Compound	Symmetry	Case	Theory	Remark	net magnetization [μ_B/atom]
rhombohedral Al₂Cu₃Co(112̄0) slab	R3̄m, No. 166	3.9-Å-thick slab	DFT-PBE	-	0.22
tetragonal MnLiAs(100) slab	P4/nmm, No. 129	5.7-Å-thick slab	DFT-r2SCAN	not the ground state	0.95
monoclinic MnTaGe₄	C2/m, No. 12	-	DFT-PBEsol	-	0.17
orthorhombic ordered Co₂Si₀.₅Ge₀.₅	Pmc2₁, No. 26	-	DFT-PBE	-	0.22
bcc Fe(111) slab	Im3̄m, No. 229	9.8-Å-thick slab	DFT-PBE	-	2.38
tetragonal Zn₂CuMn(110) slab	P4/mmm, No. 123	7.7-Å-thick slab	DFT-PBEsol	-	0.81
orthorhombic NiYO₃ perovskite	-	-	DFT-HSE06	-	0.20
tetragonal TiYSi(100) slab	P4/nmm, No. 129	6.1-Å-thick slab	BLYP	doubtful	0.21